Calculated properties

With r2SCAN+rVV10, we obtain for VFeGa (I4mm, No. 107) a volume of 12.1 A^3/atom.